## DyGaSn (Cmcm, orthorhombic), (151) surface
r2SCAN results
work function φ: 3.82 eV

## Si7P8 (C2/m, monoclinic)
HSE06 results
calculated energy band gap: 1.17 eV

## Ga4SnTe9 (P4, tetragonal)
r2SCAN+rVV10 results
modulus of rigidity: 19 GPa
Young's modulus E: 46 GPa

## TiP2O6S (Fdd2, orthorhombic)
HSE06 results
calculated energy band gap: 3.38 eV

## CsPdH3 (Immm, orthorhombic), (114) surface
r2SCAN+rVV10 results
specific surface energy: 0.27 J m⁻²

## RuIr3GaGe3 (R3)
r2SCAN+rVV10 results
bulk modulus B: 142 GPa

## (B3P4H16)(BF4) (Cm, monoclinic), (111) surface
r2SCAN+rVV10 results
specific surface energy: 0.16 J m⁻²

## NiPt2Se3 (P4_2/mbc, tetragonal)
r2SCAN results
bulk modulus B: 115 GPa